Simulation summary

Calculations on Ti4Os5Ge (space group C2/m) with r²SCAN yield a density of 13.99 g/cm³, an energy above competing phases of -3 meV/atom, a cohesive energy of 6.99 eV/atom and a states at Fermi level of 0.05 per eV per atom. With r²SCAN+D4, we obtain for the AlTiTeSe2Cl (0001) surface (space group P-3m1) a surface energy of 0.07 J/m². Calculations on the Ag3SbTe4 (201) surface (space group C2/m) with r²SCAN+rVV10 yield a work function of 5.00 eV. With r²SCAN+rVV10, we obtain for Li3NbSe4 (space group Pna21) a magnetic moment of 0.00 μB per atom. Calculations on SrLaNiTaO6 (space group Pc) with r²SCAN+U yield a largest atomic moment of 1.71 μB, a magnetisation of 0.00 T and a lead of parallel spins over the best other order of -7 meV per magnetic atom. Calculations on TaNb3N4 (space group P-6) with r²SCAN yield a density of 9.37 g/cm³, an energy above competing phases of -2 meV/atom, a cohesive energy of 7.15 eV/atom and a states at Fermi level of 0.11 per eV per atom. With r²SCAN, against HSE06's band edges, we obtain for H_i in Cu3Hg2Al3Te8 (space group P-4) a defect's donor level, below the conduction-band bottom of 0.81 eV, a defect's acceptor level, above the valence-band top of 0.59 eV, a defect's deepest level, from the nearer band edge of 0.59 eV and a formation energy of interstitial H⁺ at the valence-band top of 1.22 eV. Calculations on NiRu2Al3 (space group Pmma) with r²SCAN yield a magnetic moment of 0.00 μB per atom. With r²SCAN, we obtain for Na2ReN3 (space group Cmc21) a formation energy of -0.41 eV per atom. With r²SCAN, we obtain for the Zr3TiO (310) surface (space group Pm-3m) a work function of 3.21 eV. Calculations on Cs4AsO3 (space group R-3m) with r²SCAN+rVV10 yield a formation energy of -1.48 eV per atom. With HSE06, we obtain for Ba2HfO4 (space group I4/mmm) a magnetic moment of 0.00 μB per atom. Calculations on TiFeCo (space group Imma) with r²SCAN yield a formation energy of -0.23 eV per atom. With r²SCAN, we obtain for PdHf15O32 (space group C2) a formation energy of -3.55 eV per atom. Calculations on neutral V_O in Sr2TiGeO6 (space group Fm-3m) with r²SCAN yield a change of the net moment by a vacancy of 0.00 μB. Calculations on AuVO4 (space group C2/c) with r²SCAN yield a bulk modulus of 23 GPa. With r²SCAN, we obtain for Ag17PdF9 (space group P3m1) a magnetic moment of 0.00 μB per atom. Calculations on K2TaNbO6 (space group P-1) with r²SCAN yield a volume of 16.2 Å³ per atom. With r²SCAN, we obtain for Ru2VGe (space group Fm-3m) (remark: the magnetic order is undecided) a largest atomic moment of 1.04 μB, a magnetisation of 0.22 T, a size of the spin polarisation at Fermi level of 98 % and a lead of parallel spins over the best other order of 4 meV per magnetic atom. Calculations on TaNb2O6 (space group P42/mnm) with PBEsol yield a density of 7.28 g/cm³, an energy above competing phases of 31 meV/atom and a states at Fermi level of 0.24 per eV per atom. Calculations on LiMg2InO4 (space group I-4m2) with r²SCAN+rVV10 yield a density of 4.94 g/cm³ and a cohesive energy of 4.88 eV/atom. Calculations on LiAl5Sb4Te2 (space group Cm) with HSE06 yield a calculated band gap of 1.62 eV. With r²SCAN+U+rVV10, we obtain for the KCu6O8 (40-1) surface (space group C2/m) (remark: may be polar) a surface energy of 0.38 J/m². Calculations on CaNb3O6 (space group P6322) with r²SCAN yield a bulk modulus of 135 GPa.